According to LAK on r2SCAN geometries, an O atom (bonded to 1 In, 1 Ga and 1 Zn; 3.01 Å from the defect) at an O vacancy holding two H (charge 0; as two H on metals; the missing O was bonded to 1 In and 2 Ga; nearest metals Ga at 1.6 Å, In at 2.2 Å, Ga at 2.5 Å, Zn at 2.9 Å and Ga at 3.6 Å) in amorphous InGaZnO4 of low density (5.53 g/cm³) (remark: such values missed their lab check; a learned potential made the glass) has a ¹⁷O NMR quadrupolar coupling parameter C_Q of 4.52 MHz.
According to r2SCAN meta-GGA, an O atom (bonded to 1 In and 2 Ga; 3.85 Å from the defect) at interstitial H (charge +1; as a hydroxyl; nearest metals Ga at 2.5 Å, In at 2.7 Å, Zn at 2.7 Å, In at 2.9 Å and Ga at 2.9 Å) in amorphous 1:2:1 indium-gallium-zinc oxide (remark: such values missed their lab check; a learned potential made the glass) has a ¹⁷O NMR quadrupolar coupling parameter C_Q of 5.30 MHz and an electric field gradient asymmetry parameter of 0.28.
At the LAK on r2SCAN geometries level, an O atom (bonded to 1 In, 1 Ga and 1 Zn; 3.82 Å from the defect) at interstitial H (charge +1; as a hydroxyl; nearest metals Ga at 2.4 Å, Zn at 2.5 Å, Zn at 2.8 Å, Zn at 2.9 Å and Zn at 2.9 Å) in amorphous 1:3:2 indium-gallium-zinc oxide (remark: such values missed their lab check; a learned potential made the glass) shows a ¹⁷O NMR quadrupolar coupling parameter C_Q of 5.08 MHz.
According to LAK on r2SCAN geometries, an O atom (neighbours Ga at 1.88 Å (which has 5 O), In at 2.15 Å (6 O), In at 2.18 Å (5 O); 3.52 Å from the defect) at interstitial H (charge -1; as H on metal; nearest metals Zn at 1.8 Å, In at 1.9 Å, Zn at 2.5 Å, In at 2.7 Å and Ga at 3.3 Å) in amorphous 3:1:2 indium-gallium-zinc oxide (remark: such values missed their lab check; a learned potential made the glass; usually not the lowest form at this charge; includes a lasting rearrangement of the glass) has a ¹⁷O NMR quadrupolar coupling parameter C_Q of 4.17 MHz and an electric field gradient asymmetry parameter of 0.77.
According to LAK on r2SCAN geometries, an O atom (bonded to 5 In; to 4 In without the defect; 3.39 Å from the defect) at an O vacancy (charge +2; the missing O was bonded to 4 In; nearest metals In at 1.9 Å, In at 2.3 Å, In at 2.6 Å, In at 2.8 Å and In at 3.0 Å) in amorphous form of In2O3 (remark: such values missed their lab check; a learned potential made the glass) has a ¹⁷O NMR quadrupolar coupling parameter C_Q of -1.48 MHz.
According to r2SCAN with semicore states, an O atom (bonded to 1 In, 1 Ga and 1 Zn at 1.80 to 2.06 Å) in amorphous 1:3:6 indium-gallium-zinc oxide (defect-free, melt-quenched sample 3) (remark: such values missed their lab check; a learned potential made the glass) has a ¹⁷O NMR quadrupolar coupling parameter C_Q of 4.40 MHz.
According to r2SCAN meta-GGA, an O atom (bonded to 2 In and 2 Ga at 1.89 to 2.47 Å) in amorphous 3:1:1 indium-gallium-zinc oxide (defect-free, melt-quenched sample 4) (remark: such values missed their lab check; a learned potential made the glass) has a ¹⁷O NMR quadrupolar coupling parameter C_Q of 3.61 MHz and an electric field gradient asymmetry parameter of 0.25.
According to HSE06 on r2SCAN geometries, an O atom (bonded to 1 In, 1 Ga and 2 Zn; 2.98 Å from the defect) at interstitial H (charge -1; as H on metal; nearest metals In at 1.7 Å, In at 2.1 Å, Zn at 2.9 Å, Ga at 3.0 Å and In at 3.1 Å) in amorphous In-Ga-Zn oxide (In:Ga:Zn = 4:2:3) (remark: such values missed their lab check; a learned potential made the glass; usually not the lowest form at this charge) has a ¹⁷O NMR quadrupolar coupling parameter C_Q of -2.88 MHz.
At the LAK on r2SCAN geometries level, an O atom (bonded to 2 In, 1 Ga and 1 Zn at 1.89 to 2.28 Å) in amorphous In-Ga-Zn oxide (In:Ga:Zn = 1:1:4) (defect-free, quenched sample 3) (remark: such values missed their lab check; a learned potential made the glass; the sign means little, as η is near 1) shows a ¹⁷O NMR quadrupolar coupling parameter C_Q of -2.09 MHz.
At the HSE06 on r2SCAN geometries level, an O atom (bonded to 3 Ga; 2.65 Å from the defect) at an O vacancy holding two H (charge +2; as one H on metal and a hydroxyl; the missing O was bonded to 3 Ga; nearest metals Ga at 1.8 Å, Ga at 1.8 Å, Ga at 2.6 Å, Ga at 3.1 Å and Ga at 3.5 Å) in amorphous form of Ga2O3 (remark: such values missed their lab check; a learned potential made the glass) shows a ¹⁷O NMR quadrupolar coupling parameter C_Q of 5.95 MHz.
According to LAK on r2SCAN geometries, an O atom (bonded to 1 In and 2 Zn; to 1 In and 3 Zn without the defect; 2.75 Å from the defect) at interstitial H (charge -1; as H on metal; nearest metals Zn at 1.7 Å, In at 1.8 Å, Zn at 2.6 Å, Zn at 3.1 Å and Ga at 3.2 Å) in amorphous 5:1:3 indium-gallium-zinc oxide (remark: such values missed their lab check; a learned potential made the glass; usually not the lowest form at this charge) has a ¹⁷O NMR quadrupolar coupling parameter C_Q of 1.17 MHz.
At the r2SCAN meta-GGA level, an O atom (bonded to 1 In and 2 Ga; to 2 In and 2 Ga without the defect; 3.41 Å from the defect) at interstitial H (charge -1; as a hydroxyl; nearest metals In at 2.6 Å, In at 2.7 Å, Ga at 2.8 Å, In at 2.8 Å and In at 3.0 Å) in amorphous In-Ga oxide (In:Ga = 1:1) (remark: such values missed their lab check; a learned potential made the glass; the structure isn't a minimum in HSE06; metals trap two of the electrons, and in HSE06 such forms are almost never as stable as charge +1; includes a lasting rearrangement of the glass) shows a ¹⁷O NMR quadrupolar coupling parameter C_Q of 3.82 MHz and an electric field gradient asymmetry parameter of 0.85.